{"formula": "Tl2BiF7", "sg": "Cm, No. 8", "xc": "r2SCAN, static, by perturbation theory", "static powder d_eff [pm/V]": 0.81, "largest zero-frequency second-harmonic coefficient d for co-polarized fields [pm/V]": 1.33}
{"formula": "LaIrAlSi", "sg": "Cmcm, No. 63", "xc": "r2SCAN", "magnetic moment per atom [μB/atom]": 0.00}